Computed values

compound	symmetry	theory	result
intermetallic CaCuGa	No. 62	DFT-r2SCAN	ΔH_f -0.38 eV per atom
cesium lithium rhodium bromide (Cs₂LiRhBr₆)	No. 164	r2SCAN+rVV10	ρ 4.70 g/cm^3; energy relative to competing phases -19 meV per atom; E_coh per atom 3.24 eV per atom
radium palladium arsenide (RaPd₂As₂)	No. 123	linear response in PBEsol	electron-phonon coupling parameter λ_el-ph 0.41
Hg₂AgTe₂I	No. 44	HSE06 with spin-orbit coupling	fraction of the CBM spin texture along a single axis (HSE06) 50 %; CBM spin splitting (HSE06) 78 meV; bandgap calculated using HSE06 with SOC 0.54 eV; uniaxial share of the spin texture around the valence band maximum, calculated with HSE06 55 %; HSE06 spin-splitting energy ΔE at the VBM 136 meV; coefficient of the k-linear term in the conduction-band-edge spin splitting calculated with HSE06 1.68 eV Å
MgGe₂As₂S₂	No. 166	DFT-HSE06	theoretical minimum direct band gap 1.83 eV
AsPS₃	No. 5	DFT-HSE06	theoretical band gap E_g 2.61 eV
K2Zn(SeO3)2	R-3m	r2SCAN+rVV10	static dielectric constant ε_0 8.8
lead platinum selenide (Pb₂Pt₃Se₆)	No. 156	HSE06 with spin-orbit coupling	direct–fundamental bandgap difference ΔE_g in HSE06 with SOC 0.24 eV; HSE06 VBM valley splitting 85 meV